DFT results

Task: estimate the r²SCAN result for the (010) surface of Mn2Co3Si (Cmmm) (17.9 Å film).
Answer: electron work function 4.7 eV

Task: estimate the HSE06 result for the Ni4PdS8(001) surface (F-43m, No. 216) (9.4 Å thick).
Answer: density of states within about 0.2 eV of the Fermi energy 0.390 states/eV per atom